Calculated properties

Crystal & Space group & System & Theory & Enthalpy difference with respect to the Imma structure [meV per atom] \\
\hline
tetragonal AlLaO$_{3}$ & I4/mcm & at p = 2 GPa & DFT (PBEsol) & 0.150 \\